Simulation summary

fluorinated monoclinic HfO2(-111), with 18.3 F per nm², reaction Hf(CF3COO)* + 3 F* → Hf vacancy + HfF3(CF3COO)(g) at a top Hf atom (originally bonded to 6 F; already out on the surface, 6.3 Å from its lattice site), in a rebuilt form of the surface, 1.31 nm² cell; rev-vdW-DF2//r2SCAN+rVV10 (remark: not checked against measurements; the surface has many rebuilt forms, and lower ones may exist; the surface is metastable, as it has a lower form); desorption energy of the volatile etch product: 2.46 eV
(01-12) face of α-AlF3 after addition of one AlF3 formula unit, reaction Al(THF)2* + 3 F* → AlF3(THF)2(g) at the added Al atom (originally bonded to 5 F), lateral cell area of 1.92 nm²; HSE06-D3(BJ)//r2SCAN+rVV10 (remark: not checked against measurements; a state may be metastable); desorption energy of the volatile etch product: 3.40 eV